Computed values

Q: What does r2SCAN give for Sn$_{5}$SSe$_{4}$ (100) (space group I4/mmm) (6.3-Å-thick slab) (remark: doubtful)?
A: The work function is 4.20 eV.

Q: What does HSE12 give for PdBaP (110) (space group I4$_{1}$md) (12.4-Å-thick slab)?
A: The work function is 3.03 eV.

Task: estimate the PBEsol result for Ni$_{3}$V$_{2}$ (110) (space group Cmcm) (8.3-Å-thick slab).
Answer: work function 3.97 eV

Task: estimate the LDA result for a thin (010)-oriented layer of Pt$_{2}$TaSi$_{3}$ (thickness ≈ 9 Å, indices referred to the ordered cell).
Answer: work function 4.07 eV